Simulation summary

- cubic HfAuAl in F-43m, #216: WC mh* (harmonic average over directions) 1.032 m₀
- ZnSc2SnN4 in I-4: HSE (remark: doubtful) mh* (harmonic average over directions) 2.219 m₀
- tetragonal InB4P4Sb in I-4, #82: r²SCAN mh* (harmonic average over directions) 0.403 m₀
- Ba2BO3Br in P-3m1: r²SCAN mh* (harmonic average over directions) 1.760 m₀
- rhombohedral ZrTa3O6 in R-3, #148: r2SCAN+D3(BJ)-ATM mh* (harmonic average over directions) 2.508 m₀
- trigonal ZrP2O6F2 in P-3m1, #164: HSE06+D3(BJ) (remark: doubtful) mh* (harmonic average over directions) 2.109 m₀
- orthorhombic NaLi3Cl4 in Imm2, #44: GGA-PBEsol mh* (harmonic average over directions) 1.200 m₀, Voigt–Reuss–Hill shear modulus 7.34 GPa, Young's modulus (Voigt–Reuss–Hill average) 20.07 GPa, highest Γ-point phonon frequency of the simulation cell 383.9 1/cm, ν (Hill average) 0.368, longitudinal sound velocity vl (polycrystalline) 4.389 km s⁻¹
- Zn3CdBi2P2N8 in P1: SG4 (remark: doubtful) mh* (harmonic average over directions) 0.562 m₀
- monoclinic PdSnSeS2 in C2/m, #12: rVV10 mh* (harmonic average over directions) 1.306 m₀, Voigt–Reuss–Hill shear modulus 11.02 GPa, Young's modulus (Voigt–Reuss–Hill average) 29.51 GPa, highest Γ-point phonon frequency of the simulation cell 341.1 1/cm, PdSnSe3–PdSnS3 mixing energy (C2/m endmembers as reference) -3.541 meV atom⁻¹, ν (Hill average) 0.339
- monoclinic In5GaAs2P2Sb2 in C2, #5: HISS mh* (harmonic average over directions) 0.129 m₀, In5GaP4Sb2–In5GaAs4Sb2 mixing energy (C222 endmembers as reference) 0.506 meV atom⁻¹
- tetragonal BaSrCu2S2F2 in P4mm, #99: DFT-LDA mh* (harmonic average over directions) 0.851 m₀
- FrSr2F5 in I4/mmm: r2SCAN+SOC (remark: doubtful) mh* (harmonic average over directions) 3.061 m₀
- rhombohedral ScZn2SbO6 in R3, #146: r2SCAN+D3(BJ)-ATM mh* (harmonic average over directions) 3.721 m₀
- tetragonal Zn2PBr in I-42d, #122: r²SCAN (remark: doubtful) mh* (harmonic average over directions) 0.741 m₀
- rhombohedral Ca2BiIO6 in R3, #146: AM05 (remark: doubtful: it relaxed to a cell whose proportions differ from the given one's by over 8%) mh* (harmonic average over directions) 1.051 m₀, stiffness matrix element C11 66.03 GPa, stiffness matrix element C12 151.7 GPa, stiffness matrix element C13 59.26 GPa, stiffness matrix element C33 103.2 GPa
- Ba4BiTeSBr in I-4m2: MS1 mh* (harmonic average over directions) 0.403 m₀
- tetragonal MgCd2ZnTe4 in I-4, #82: r²SCAN mh* (harmonic average over directions) 0.280 m₀
- tetragonal Sr2SeH2 in I4/mmm, #139: r²SCAN mh* (harmonic average over directions) 0.931 m₀
- monoclinic C2I4S2 in P21/c, #14: r2SCAN+D3(BJ) (remark: doubtful) mh* (harmonic average over directions) 0.770 m₀
- triclinic RbGaBrCl2 in P1, #1: GGA-PBEsol (remark: doubtful) mh* (harmonic average over directions) 2.218 m₀
- trigonal TiGe3C4 in P3m1, #156: r²SCAN mh* (harmonic average over directions) 0.499 m₀
- monoclinic Hg3AsClI2 in Pm, #6: PBEsol+SOC (remark: doubtful: the gap is so narrow that the bands may be inverted) mh* (harmonic average over directions) 0.084 m₀
- trigonal Ti2SnPtS8 in P3m1, #156: HLE17 mh* (harmonic average over directions) 1.933 m₀
- tetragonal In2S2Te in I41md, #109: DFT-LDA (remark: doubtful) mh* (harmonic average over directions) 0.490 m₀
- tetragonal Cd4SeSPo2 in I-4, #82: r²SCAN mh* (harmonic average over directions) 0.105 m₀, highest Γ-point phonon frequency of the simulation cell 252.0 1/cm, Cd2SPo–Cd2SePo mixing energy (I-42d endmembers as reference) 0.591 meV atom⁻¹
- monoclinic Sr2Ca2SiGeO8 in C2, #5: HISS (remark: doubtful) mh* (harmonic average over directions) 1.936 m₀
- monoclinic Au2AsPSe8 in C2, #5: r²SCAN mh* (harmonic average over directions) 1.140 m₀
- tetragonal YZnSbO in P4/nmm, #129: mBJ mh* (harmonic average over directions) 0.344 m₀
- triclinic Ca2Al7GaO14 in P1, #1: r2SCAN+D3(BJ)-ATM (remark: doubtful) mh* (harmonic average over directions) 1.752 m₀
- Na6S2Se in I4/mmm: r²SCAN (remark: doubtful) mh* (harmonic average over directions) 1.856 m₀
- tetragonal Be2CdPbSe4 in I-4, #82: GGA-PBEsol mh* (harmonic average over directions) 0.507 m₀, stiffness matrix element C11 89.71 GPa, stiffness matrix element C12 49.51 GPa, stiffness matrix element C13 48.54 GPa, stiffness matrix element C33 47.52 GPa
- rhombohedral Rb3SbTe3 in R3m, #160: DFT-LDA mh* (harmonic average over directions) 0.801 m₀